Computed values

Formula  Space group  Case  Functional  Distance from the Ag atom to its nearest neighbour, N (charge -2) [Å]  Displacement of the Ag atom from the lattice site (charge -2) [Å]
YAl3N4  Cm  Ag on Y's site, an ordered alloy  DFT-HSE06  2.23  0.15